Calculated properties

compound, symmetry, system, functional, result
Ti2N, No. 164, "neutral Ti vacancy defect, 27 atoms per supercell", PBEsol, density of states within about 0.4 eV of the Fermi level 0.805 states/eV per atom
LaNi8P2, No. 12, "neutral Ni vacancy defect (next to 9 Ni and 1 P), 33 atoms per supercell", HSE12s, density of states within about 0.4 eV of the Fermi level 0.420 states/eV per atom
Ta2Fe7NiRh2, No. 6, two solute atoms far from each other, HSE12s, density of states within about 0.4 eV of the Fermi level 0.389 states/eV per atom; spin polarisation near the Fermi level -41.53 %; net spin moment of the cell 43.66 μB; largest spin moment on one atom 3.256 μB
Sc6PAs5, No. 12, -, HSE06, density of states within about 0.4 eV of the Fermi level 0.084 states/eV per atom
La4PtNi2Pd, Pmm2, -, r²SCAN, density of states within about 0.4 eV of the Fermi level 0.761 states/eV per atom; shear modulus (Hill average) 16.32 GPa; Young's modulus (Hill average) 45.39 GPa; energy of mixing from La4PtPd3 and La4PtNi3 in the Pmm2 structure 9.842 meV/atom; Poisson's ratio (Hill average) 0.391; longitudinal speed of sound in a polycrystal 3.299 km/s
VAl12, No. 204, -, LDA, density of states within about 0.4 eV of the Fermi level 0.528 states/eV per atom
L12 Ni3In, -, -, PBEsol, density of states within about 0.4 eV of the Fermi level 1.141 states/eV per atom; spin polarisation near the Fermi level -27.87 %; largest spin moment on one atom 0.251 μB
Ta3B2, No. 127, "Cu dopant on a Ta site (12-fold site), 16.7% Cu doping", BEEF-vdW, density of states within about 0.4 eV of the Fermi level 0.256 states/eV per atom